First-principles data

crystal  space group  case  observed  functional  result
beta-Sn  I41/amd  at 1.5 GPa  Sn (white tin, I41/amd) at ambient pressure: C44 21.93 GPa (single crystal, 288 K)  DFT-PBEsol  elastic constant C44 23.90 GPa
WHfN₂  P6̄m2  -  -  SevenNet-0 (machine-learned potential)  elastic constant C44 66.82 GPa; Poisson's ratio (Hill average) 0.390; longitudinal speed of sound in a polycrystal 6.423 km/s; transverse speed of sound in a polycrystal 2.731 km/s; elastic Debye temperature 417.7 K